First-principles data

We ran HISS on LaNiGe (space group P6$_3$/mmc) and found that its calculated band gap is 0.00 eV. When SrNiCu$_2$Ga$_4$(10$\bar{1}$0) surface (space group R$\bar{3}$m) (thickness t = 5.9 Å) is calculated with DFT (PBEsol), the specific surface energy is 1.18 J/m^2.